First-principles data

When polar orthorhombic (Pca21) ZrO2 with Y on 3.12% of the cation sites and F on 1.56% of the anion sites (zero pressure, single Zr31YO63F SQS realization, lowest switching path found with all atoms free to move independently, 32 f.u.) is calculated with r²SCAN (remark: not checked against measurements; its saddle is one of uniform reversal), the polarization switching barrier is 39.6 meV per formula unit.
When polar orthorhombic (Pca21) ZrO2 with La on 6.25% of the cation sites and Nb on 6.25% of the cation sites (no applied stress, one quasirandom Zr28La2Nb2O64 supercell, single-domain homogeneous reversal by way of the T phase (P4_2/nmc)) is calculated with DFT-LDA (remark: not checked against measurements; probably an upper bound), the polarization switching barrier is 22.6 meV per formula unit.
When ZrO2 (Pca2₁) doped with Ce at 6.25% of the cation sublattice (+1% biaxially strained (001) film, disorder represented by a single Zr30Ce2O64 SQS, concerted polarization flip along the tetragonal pathway) is calculated with HSE06 on r²SCAN+rVV10 geometries (remark: not checked against measurements), the polarization switching barrier is 33.8 meV per formula unit.
When polar orthorhombic (Pca21) ZrO2 with Zn on 6.25% of the cation sites and compensating vacancies on 3.12% of the O sites (stress-free, one quasi-random Zr30Zn2O62 cell, uniform polarization reversal with the polar and spacer layers swapping roles) is calculated with GGA-PBEsol (remark: not checked against measurements), the polarization switching barrier is 26.8 meV per formula unit, the relative energy of the reversed state (initial state = 0, dopants not redistributed) is 24.3 meV per formula unit and the half of the polarisation reversal 2P_s along the c-axis is 42.3 μC cm⁻².
We ran r²SCAN on polar orthorhombic (Pca21) HfO2 with Te on 12.5% of the cation sites (stress-free, one quasi-random Hf28Te4O64 cell, uniform polarization reversal with the polar and spacer layers swapping roles) (remark: not checked against measurements) and found that its polarization switching barrier is 66.8 meV per formula unit, its relative energy of the reversed state (initial state = 0, dopants not redistributed) is 6.4 meV per formula unit and its half of the polarisation reversal 2P_s along the c-axis is 42.0 μC cm⁻².
We ran RPA@r²SCAN on r²SCAN+rVV10 geometries on Pca2₁ HfO2 (stress-free, uniform polarization reversal with the polar and spacer layers swapping roles) (remark: not checked against measurements; another path to the same state is lower) and found that its polarization switching barrier is 98.0 meV per formula unit.
We ran GGA-PBEsol on polar orthorhombic (Pca21) ZrO2 with Sc on 6.25% of the cation sites and F on 3.12% of the anion sites (no applied stress, one quasirandom Zr30Sc2O62F2 supercell, single-domain homogeneous reversal by way of the T phase (P4_2/nmc)) (remark: not checked against measurements) and found that its polarization switching barrier is 45.2 meV per formula unit, its relative energy of the reversed state (initial state = 0, dopants not redistributed) is 6.5 meV per formula unit and its half of the polarisation reversal 2P_s along the c-axis is 51.6 μC cm⁻².
When polar orthorhombic (Pca21) HfO2 with Y on 12.5% of the cation sites and Nb on 12.5% of the cation sites (σ = 0, Hf24Y4Nb4O64 SQS (one configuration), homogeneous P reversal through Pbcm, O anions traversing the metal planes) is calculated with HSE06 on r²SCAN+rVV10 geometries (remark: not checked against measurements), the polarization switching barrier is 168.2 meV per formula unit.